Calculated properties

NaV2O4 (space group Pmmn) by r²SCAN -> magnetic moment 0.43 μ_B/atom
CdMn3Te4 (space group P-3m1), spins ferromagnetic by PBE -> magnetic moment 1.61 μ_B/atom
orthorhombic Co₂Mn₂N (space group Cmmm) by PBEsol -> magnetic moment 1.38 μ_B/atom
tetragonal F₈Ni₂Y (space group I-42m) by PBE+U -> magnetic moment 0.46 μ_B/atom